Calculated properties

gaseous AlMe(NEtMe), name: (ethylmethylamido)(methyl)aluminium by G0W0@ωB97X-D3(BJ)//ωB97X-D3(BJ) (remark: not checked against measurements) → ionisation energy of occupied level 13, counted from the highest, degenerate levels grouped 19.3 eV, ionisation energy of occupied level 14, counted from the highest, degenerate levels grouped 21.6 eV, ionisation energy of occupied level 15, counted from the highest, degenerate levels grouped 21.9 eV, ionisation energy of occupied level 16, counted from the highest, degenerate levels grouped 23.8 eV, ionisation energy of occupied level 17, counted from the highest, degenerate levels grouped 27.2 eV
amorphous In-Ga-Zn oxide (In:Ga:Zn = 1:4:1), O atom (neighbours Ga at 1.89 Å (which has 4 O), Ga at 1.96 Å (4 O), Ga at 1.98 Å (4 O), Zn at 2.19 Å (4 O); 3.83 Å from the defect) at an O vacancy (charge +2; the missing O was bonded to 3 Ga; nearest metals Ga at 2.4 Å, Ga at 2.8 Å, Ga at 2.9 Å, Ga at 3.2 Å and Ga at 3.3 Å), 1 eV broadening, energy scale calibrated to ZnO's measured peak by LAK with a full core hole on r2SCAN geometries (remark: such values missed their lab check; a learned potential made the glass; includes a lasting rearrangement of the glass) → oxygen K-edge XAS onset (0.25 Mb cross-section threshold) 533.27 eV, spectral centroid Ec of the oxygen K-edge absorption in the range 528 to 548 eV 538.41 eV, energy of the 1st of 2 peaks in the oxygen K-edge X-ray absorption spectrum 534.9 eV, O K-edge XAS peak position (peak 2 of 2) 538.0 eV
clean (111) surface of Ni, reaction N2H4 → NHNH2* + H* (dissociative adsorption), 0.83 nm² supercell by transition-state theory on r2SCAN+rVV10 (remark: this method missed its lab check on barriers) → log10 of the rate coefficient in s⁻¹ for crossing the barrier out of the adsorbed state at 100 °C 2.4, log10 of the rate coefficient in s⁻¹ for crossing the barrier out of the adsorbed state at 200 °C 4.6, log10 of the rate coefficient in s⁻¹ for crossing the barrier out of the adsorbed state at 300 °C 6.1, log10 of the rate coefficient in s⁻¹ for crossing the barrier out of the adsorbed state at 400 °C 7.1
In₂O₃ with an amorphous structure, In atom (bonded to 6 O; 3.71 Å from the defect) at an O vacancy (charge +2; the missing O was bonded to 4 In; nearest metals In at 2.2 Å, In at 2.6 Å, In at 2.7 Å, In at 2.8 Å and In at 3.6 Å) by HSE06 on r2SCAN geometries (remark: such values missed their lab check, which had only other elements; a learned potential made the glass; includes a lasting rearrangement of the glass) → indium-115 quadrupolar coupling C_Q 289 MHz